{"formula": "CuSmSn", "sg": "P6₃/mmc, #194", "xc": "r²SCAN", "ratio of the second-greatest to the greatest of the three principal plasma energies": 1, "share of sunlight that a flat surface absorbs [%]": 49, "transmittance of daylight through a film 10 nm thick [%]": 41, "plasmonic quality −ε1/ε2 at 250 nm": 0.219, "reflectance at 250 nm [%]": 48, "contrast of the reflectance between polarisations at 250 nm [points]": 9}
{"formula": "Na4Fe(P3O9)2·2H2O", "sg": "P-1", "xc": "r2SCAN+U", "remark": "without scattering by spins", "lattice thermal conductivity along a at 300 K by the Boltzmann equation in r2SCAN+U [W/(m K)]": 1.17, "lattice thermal conductivity along b at 300 K by the Boltzmann equation in r2SCAN+U [W/(m K)]": 0.91, "lattice thermal conductivity along c at 300 K by the Boltzmann equation in r2SCAN+U [W/(m K)]": 1.09, "lattice thermal conductivity in its best direction at 300 K by the Boltzmann equation in r2SCAN+U [W/(m K)]": 1.18, "mean lattice thermal conductivity with one isotope of each element at 300 K by the Boltzmann equation in r2SCAN+U [W/(m K)]": 1.05}
{"formula": "BaK₂SnTe₄", "sg": "I4̄2m, #121", "xc": "an optimally tuned hybrid (PBE-based)", "tuned share of exact exchange at short range [%]": 35.3, "spread of the Wannier function that it's tuned on [Å²]": 3.00}
{"formula": "O₃SrZn₂", "sg": "Immm, #71", "xc": "an optimally tuned hybrid (PBE-based, with a spin-orbit correction)", "calculated excess of the least direct gap over the band gap, by the optimally tuned hybrid [eV]": 0.66}
{"formula": "TiTa3C4", "sg": "Pm-3m", "xc": "r²SCAN", "magnetic moment [μB per atom]": 0.00}
{"formula": "CdMg₂Se₂Te", "sg": "Cmc2₁, #36", "xc": "strained cells' stresses (r2SCAN+rVV10)", "longitudinal modulus, as AMSET was given it [GPa]": 67}
{"formula": "MgSb₄Se₇", "sg": "P3̄m1, #164", "case": "temperature: 900, bands: hse06, carriers: holes, doping: 19", "xc": "strained cells' levels (r2SCAN, without spin-orbit coupling)", "holes' deformation potential [eV]": 6.3}
{"formula": "BaZr(BO3)2", "sg": "R-3c", "xc": "G0W0 from r2SCAN", "calculated excess of the least direct gap over the band gap by G0W0, before the exciton [eV]": 0.00}
{"formula": "SeTi₃", "sg": "Cmcm, #63", "xc": "r²SCAN", "magnetic moment [μB per atom]": 0.00}
{"formula": "YFe5Ga7", "sg": "Imm2", "xc": "r²SCAN", "bulk modulus [GPa]": 112}
{"formula": "AcCrO₄Sr", "sg": "I4mm, #107", "xc": "r²SCAN", "volume [Å³ per atom]": 13.8}
{"formula": "Al₄O₁₁Y₄", "sg": "P1, #1", "xc": "DD-r2SCANH with spin-orbit coupling", "calculated band gap [eV]": 3.48}
{"formula": "N₅ScTi₄ (010) surface", "sg": "Immm, #71", "xc": "r²SCAN", "surface energy [J/m²]": 1.45}
{"formula": "C₄TaTi₄", "sg": "C2/m, #12", "case": "spin-orbit: if heavy", "xc": "the Boltzmann equation for a metal (r2SCAN, scaled by Ziman's formula, with PBEsol's spin-orbit correction)", "phonon-limited resistivity at 77 K by Ziman's formula in r2SCAN, with any correction for spin-orbit coupling [μΩ cm]": 1.25}
{"formula": "CoGa₅Hf (100) surface", "sg": "P4/mmm, #123", "case": "no spin", "xc": "r²SCAN", "surface energy [J/m²]": 1.18}
{"formula": "LaY3Sc4O12", "sg": "Pm", "xc": "r²SCAN", "lattice thermal conductivity along a at 300 K by the Boltzmann equation in r2SCAN [W/(m K)]": 3.01, "lattice thermal conductivity along b at 300 K by the Boltzmann equation in r2SCAN [W/(m K)]": 2.84, "lattice thermal conductivity along c at 300 K by the Boltzmann equation in r2SCAN [W/(m K)]": 3.13, "free path beyond which half of the heat is carried at 300 K by the Boltzmann equation in r2SCAN [nm]": 35.1, "mean lattice thermal conductivity with one isotope of each element at 300 K by the Boltzmann equation in r2SCAN [W/(m K)]": 2.99, "share of the heat-carrying phonons' scattering that is by four-phonon collisions at 300 K by the Boltzmann equation in r2SCAN [%]": 13.1}